Q: What does LAK give for NbMo$_{3}$CN$_{3}$ [P3m1, #156] (+0.8% biaxial strain in the (0001) plane)?
A: The near-Fermi-level density of states (DOS, window half-width ≈ 0.2 eV) is 0.318 states/eV per atom.

Task: estimate the r2SCAN result for AuTaS3 [Cmcm] (at 16 GPa).
Answer: near-Fermi-level density of states (DOS, window half-width ≈ 0.2 eV) 0.049 states/eV per atom

Q: What does PBEsol give for Ta$_{2}$RhTe$_{6}$ [C2/m, #12]?
A: The near-Fermi-level density of states (DOS, window half-width ≈ 0.2 eV) is 0.539 states/eV per atom.

Q: What does PBEsol give for Ni$_{3}$Ag$_{2}$In [C2, #5]?
A: The near-Fermi-level density of states (DOS, window half-width ≈ 0.2 eV) is 0.772 states/eV per atom.